DFT results

## BaGa3AlThN6 (P1, triclinic), compare: mixture
DFT-PBEsol results
Eg (PBEsol): 2.10 eV

## Hf2ZnGe2As2 (P-4m2, tetragonal), compare: mixture
DFT-PBEsol results
Eg (PBEsol): 0.00 eV

## In3S4 (Fd-3m, cubic), compare: mixture
DFT-PBEsol results
Eg (PBEsol): 0.00 eV